Computed values

Ta₃W₂Zr (P4/mmm) (under uniaxial strain of +2% in the [001] direction) was studied in PBEsol (remark: without LO-TO splitting), where its highest phonon wavenumber at q = 0 (without LO–TO splitting) equals 183 1/cm.

Within r2SCAN, C₇GeSi₆ (I-4m2) is found to have a mean atomic volume of 10.5 Å³/atom.